Computed values

ZrMo3C2N2 (P-3m1), +3% biaxial strain in the (11-20) plane, other dimensions held
functional: r2SCAN
density of states within about 0.2 eV of the Fermi level: 0.407 states/eV per atom
energy relative to the unstrained cell: 42.87 meV/atom
mean in-plane stress, positive in tension: 19.52 GPa

Ta3Al3C5 (P63/mmc)
functional: SevenNet-l3i5 (machine-learned potential)
lowest optical phonon at the zone centre (negative if imaginary): -141.1 cm⁻¹

Cr2AgTe4 (Fd-3m, cubic)
functional: vdW-DF-cx
net magnetic moment: 0.78 μB/atom

nickel disilicide (Fm-3m, cubic)
functional: RPBE
elastic constant C44: 64.91 GPa
Poisson's ratio (Hill average): 0.347
longitudinal speed of sound in a polycrystal: 6.497 km/s
transverse speed of sound in a polycrystal: 3.147 km/s
elastic Debye temperature: 439.0 K